In3AlSi2S2 (space group C2) / HSE06 / calculated Eg (direct): 1.603 eV